Simulation summary

Crystal, Symmetry, Method, Remark, Energy of formation [eV/atom]
Sn2GeSiO8, "C2/m, #12", DFT (PBEsol), doubtful: it includes the strain energy of another functional's geometry, -1.9
cubic cadmium orthostannate, -, r2SCAN meta-GGA, doubtful: it includes the strain energy of another functional's geometry, -1.5